| formula | system | theory | remark | S 2p core-level binding energy shift relative to substitutional S on the O site in charge state 0 [eV] |
|---|---|---|---|---|
| m-HfO2 | sulfur-lanthanum pair (SO–LaHf), charge +1, on the O site with 3 Hf at 2.04 to 2.14 Å, atom: S with 1 O at 1.72 Å, 4 Hf at 2.52 to 3.31 Å and 1 La at 3.23 Å, part of the defect | PBEsol ΔSCF on r2SCAN geometries | such values missed their lab check, which had only other elements | 2.82 |